Computed values

optB86b-vdW run on Bi2As2SeTe5, sheet (remark: doubtful) finished: ionization potential = 5.05 eV
DFT (PBEsol) run on Ga2SeS, free-standing 2D crystal (remark: doubtful) finished: ionization potential = 5.91 eV